r2SCAN gives Ta2Pd8Al [Immm] a volume of 15.5 Å³/atom.
r2SCAN gives ScMg3Au2 [Pmc21] (remark: metallic, and in good metals electrons carry most of the heat) a bulk over shear modulus of 3.61, a longitudinal sound speed of 3.71 km/s, a transverse sound speed of 1.67 km/s, a mean sound speed of 1.88 km/s, a Debye temperature of 207 K and a minimum lattice thermal conductivity of 0.54 W/(m K).
r2SCAN gives LaMgAuGa [F-43m] an electrons per atom (filled shells, Ga 4s) of 1.4, a band centre from the Fermi level (filled shells, Ga 4s) of -5.99 eV, an electrons per atom (filled shells, Ga 4p) of 2.4 and a band centre from the Fermi level (filled shells, Ga 4p) of -1.89 eV.
r2SCAN gives BaMg4In8 [I4/mmm] a states at the Fermi level per eV per atom of its element (Ba 5d) of 0.43, a states at the Fermi level per eV per atom of its element (In 5s) of 0.13 and a states at the Fermi level per eV per atom of its element (In 5p) of 0.35.
r2SCAN predicts that MgHfRhPd [F-43m] has an interband ε2 (3 eV) of 11 and an interband ε2 (5 eV) of 11.
r2SCAN predicts that Y2Ir2Ga3 [C2/m] has a bulk modulus of 118 GPa.
r²SCAN+rVV10 gives In4SnSe4 [Pa-3] a bulk over shear modulus of 1.90, a longitudinal sound speed of 2.99 km/s, a transverse sound speed of 1.66 km/s, a mean sound speed of 1.85 km/s, a Debye temperature of 180 K and a minimum lattice thermal conductivity of 0.37 W/(m K).
r²SCAN+U gives LaBiZnFeO6 [Pc] an electron density of states mass of 2.6 m_e, an effective density of conduction states at 300 K of 1e+20 per cm³, a distance to the next conduction band of its spin of 0.21 eV, a hole mass of 4.4 m_e, a hole density of states mass of 7.0 m_e and an effective density of valence states at 300 K of 4.6e+20 per cm³.
r2SCAN predicts that ZrAgAu6 [C2/m] has a field gradient Vzz (Zr) of 2.78 ×10²¹ V/m², a field gradient's asymmetry (Zr) of 0.94, a quadrupole coupling size (Zr) of 11.8 MHz, a highest NQR line (Zr) of 3.15 MHz, a field gradient Vzz (Ag) of -0.97 ×10²¹ V/m² and a field gradient's asymmetry (Ag) of 0.38.
r²SCAN+U gives NiCr2GeO6 [R3] an electron mass (in the ab plane) of 2.1 m_e and an electron mass (along c) of 3.2 m_e.
r²SCAN+U predicts that LiTlMoF6 [C2] has a net moment of 0.22 μB/atom.
r2SCAN gives HfCu2Ga3 [Cmmm] a quadrupole coupling size (Cu) of 11.2 MHz and a highest NQR line (Cu) of 5.58 MHz.
HSE06 gives BiCuOTe [P4/nmm] a calculated least direct gap of 0.74 eV, a calculated band gap with spin-orbit coupling of 0.20 eV and a calculated least direct gap with spin-orbit coupling of 0.28 eV. Experiment gives BiCuOTe (P4/nmm) a band gap of 0.4 eV (approximate value).
r2SCAN predicts that La4Ag3Si [P4/mmm] has a volume of 27.3 Å³/atom.
r2SCAN gives Ni9Ge2Sb [P4/mmm] a resistivity times mean free path along worst axis of 31.5 ×10⁻¹⁶ Ω m².
r2SCAN predicts that the 121Sb Mössbauer spectrum of InRhSbO6 [P-31c] has an isomer shift against InSb (Sb) of 7.04 mm/s, a quadrupole coupling (Sb) of -2.54 mm/s, a field gradient Vzz (Sb) of 5.80 ×10²¹ V/m² and a field gradient's asymmetry (Sb) of 0.00.
r²SCAN+rVV10 predicts that Rb2LiCaI5 [Cmc21] has a field gradient Vzz (Li) of 0.097 ×10²¹ V/m², a field gradient's asymmetry (Li) of 0.48, a quadrupole coupling size (Li) of 0.094 MHz, a highest NQR line (Li) of 0.049 MHz, a field gradient Vzz (Ca) of -1.36 ×10²¹ V/m² and a field gradient's asymmetry (Ca) of 0.62.
r²SCAN+rVV10 predicts that C16H24Br2O8 [P-1] has an elastic constant (C44) of 8.7 GPa, an elastic constant (C55) of 8.0 GPa, an elastic constant (C66) of 7.9 GPa, an elastic constant (C14) of 2.2 GPa, an elastic constant (C15) of 2.1 GPa and an elastic constant (C16) of 2.6 GPa.
r²SCAN+U predicts that Ba7Fe7F34 [C2/m] has a mean Bader basin volume (Ba) of 23.5 Å³, a mean Bader basin volume (Fe) of 7.7 Å³ and a mean Bader basin volume (F) of 14.7 Å³.
r²SCAN+rVV10 predicts that C24H12B2N4O4 [P-1] has a field gradient Vzz (B) of 2.79 ×10²¹ V/m², a field gradient's asymmetry (B) of 0.84, a quadrupole coupling size (B) of 2.74 MHz and a highest NQR line (B) of 1.52 MHz.
r2SCAN predicts that Sr3Ir2Ge4 [C2/m] has a mean Bader charge (Sr) of 1.42 e, a mean Bader charge (Ir) of -1.36 e and a mean Bader charge (Ge) of -0.38 e.
r2SCAN gives RuRh4Pt7 [P-3m1] a calculated band gap with spin-orbit coupling of 0.00 eV.
r²SCAN shifted to the HSE06 gap gives FrRbSnO3 [C2/c] an onset of direct absorption at 1 per μm of 3.68 eV, a calculated onset above band gap of 0.24 eV, an onset of direct absorption at 10 per μm of 4.68 eV, a direct absorption at 589 nm of 0.00 per μm and an efficiency of an ideal solar cell 0.5 μm thick by direct absorption of 0.8 %.
r2SCAN gives Pt7GaGe2Bi2 [I4/mmm] a permittivity at 633 nm (ε1) of 0.18 and a permittivity at 633 nm (ε2) of 23.